First-principles data

Within r2SCAN, orthorhombic Au5Ag (space group Amm2, No. 38) is found to have a reflectance (450 nm) of 49 %, a reflectance (550 nm) of 57 %, a reflectance (633 nm) of 86 % and a reflectance (650 nm) of 89 %.

rhombohedral Al2Ni7La3 (space group R-3m, No. 166) was studied in r2SCAN, where its reflectance (450 nm) equals 54 %, its reflectance (550 nm) equals 55 %, its reflectance (633 nm) equals 58 % and its reflectance (650 nm) equals 58 %.

Within r2SCAN, LaNi2Al (space group P63/mmc) is found to have a reflectance (450 nm) of 51 %, a reflectance (550 nm) of 55 %, a reflectance (633 nm) of 56 % and a reflectance (650 nm) of 56 %.

Pd2PtSn2 (space group Cmc21) was studied in r2SCAN, where its reflectance (450 nm) equals 52 %, its reflectance (550 nm) equals 57 %, its reflectance (633 nm) equals 57 % and its reflectance (650 nm) equals 57 %.